Calculated properties

GeSi₄C₅ [R3m], at a pressure of 1.5 GPa by rev-vdW-DF2 → volume per atom 11.6 Å³/atom
Al₃AsSb₂ [P3m1] by PBEsol+D3(BJ) → volume per atom 26.2 Å³/atom
ZrW [Cmmm] by EAM (force field) → G_Hill 53.90 GPa, isotropic Young's modulus in the Voigt–Reuss–Hill (VRH) scheme 146.3 GPa, ν_VRH 0.357, longitudinal wave velocity of the polycrystalline aggregate 4.440 km/s, shear sound speed (polycrystalline) 2.092 km/s, elastic-constant Debye temperature TD 264.8 K
LuYNi2In [Amm2], +3% biaxial strain in the (100) plane by PBEsol → a-axis lattice constant 3.477 angstrom, lattice constant b 3.937 angstrom, c 14.39 angstrom, density 8.361 g/cc, mean distance to the closest neighbouring atom 2.641 angstrom, minimum first-shell coordination distance d_min of Lu 2.746 angstrom
rock-salt HfN, +3% isotropic strain within the (001) plane by r2SCAN → density 13.29 g/cc, mean distance to the closest neighbouring atom 2.227 angstrom, minimum first-shell coordination distance d_min of Hf 2.227 angstrom, longest Hf bond length in the first coordination shell 2.323 angstrom, out-of-plane strain normal to (001) -1.252 %; vs expt.: unstrained HfN (fcc, Fm-3m): density 13.84 g/cm³ (theoretical density)
B2 CoAl, uniaxial strain ∥ [111]: +4.5%, transverse dimensions constant by PBE → near-Fermi-level density of states (DOS, window half-width ≈ 0.2 eV) 0.455 states/eV per atom, average electron speed at the Fermi level 2.993 10⁵ m/s, strain energy Es 23.55 meV/atom, uniaxial tensile stress (negative in compression) 13.44 GPa
LaYC2I2 [Cm] by PBE+D3(BJ) → volume per atom 25.7 Å³/atom
Tl₂BiSbTe₄ [C2/m], uniaxial strain ∥ [100]: -0.75% by PET-OMat-S (machine-learned potential) → strain energy Es 0.119 meV/atom, uniaxial tensile stress (negative in compression) -0.141 GPa